Calculations on C$_{3}$NbSiW (space group P3m1) with PET-OMat-S (machine-learned potential) yield a bulk modulus of 201 GPa.
Calculations on GaLu$_{3}$N$_{6}$Y$_{2}$ (space group P$\bar{6}$m2) with MACE-MPA-0 (machine-learned potential) yield a bulk modulus of 121 GPa.
Calculations on NbNiTa (space group Fmmm) with DFT (PBEsol) yield a bulk modulus of 221 GPa.
With DFT (PBEsol), we obtain for Ba$_{2}$GeO$_{6}$Ti (space group Fm$\bar{3}$m) a bulk modulus of 177 GPa.
Calculations on HfNb3Si2C6 (space group P3m1) with DFT (PBEsol) yield a bulk modulus of 193 GPa.
With DFT (PBEsol), we obtain for HgZnSe2 (space group I-42d) a bulk modulus of 58 GPa.
Calculations on HfZrMoCu (space group F-43m) with PET-OMat-S (machine-learned potential) yield a bulk modulus of 138 GPa.
Calculations on OsPSb (space group Pmn2$_{1}$) with DFT (PBEsol) yield a bulk modulus of 178 GPa.
With DFT-LDA, we obtain for CsI₄KRb₂ (space group Cmmm, no. 65) a bulk modulus of 18 GPa.
Calculations on barium trisulfide (BaS$_{3}$) (space group Cmcm) with r2SCAN meta-GGA yield a bulk modulus of 23 GPa.
With DFT (PBEsol), we obtain for PdPt$_{2}$Sb$_{2}$ (space group R$\bar{3}$m) a bulk modulus of 144 GPa.
Calculations on CdGa4P4S (space group R3m) with PET-OMAD-S (machine-learned potential) yield a bulk modulus of 75 GPa.
With r2SCAN+rVV10, we obtain for F$_{3}$SnTl (space group R$\bar{3}$) a bulk modulus of 25 GPa.
Calculations on IrGaGe (space group F-43m) with HISS yield a bulk modulus of 163 GPa.
With DFT (PBEsol), we obtain for AsGa$_{3}$PSb (space group C222) a bulk modulus of 66 GPa.
With DFT (PBEsol), we obtain for CdHg$_{4}$Se$_{2}$Te$_{3}$ (space group I$\bar{4}$m2) a bulk modulus of 45 GPa.
With BEEF-vdW, we obtain for GaLiPdTi (space group F$\bar{4}$3m) a bulk modulus of 111 GPa.
With PET-OMAD-S (machine-learned potential), we obtain for L11 PdPt (space group R$\bar{3}$m) a bulk modulus of 239 GPa.
Calculations on YScAl4 (space group F-43m) with HISS yield a bulk modulus of 91 GPa.
With DFT (PBEsol), we obtain for FeV$_{2}$ (space group Cmcm) a bulk modulus of 241 GPa.
Calculations on Al$_{2}$S$_{2}$Se (space group I4$_{1}$md) with PET-OMat-S (machine-learned potential) yield a bulk modulus of 28 GPa.
With PET-MAD-S 1.6 (machine-learned potential), we obtain for MgCuInSn (space group P3m1) a bulk modulus of 56 GPa.
Calculations on MnNi$_{4}$Sc (space group F$\bar{4}$3m) with MACE-MPA-0 (machine-learned potential) yield a bulk modulus of 142 GPa.
Calculations on CsHgRbTe (space group F$\bar{4}$3m) with AM05 yield a bulk modulus of 15 GPa.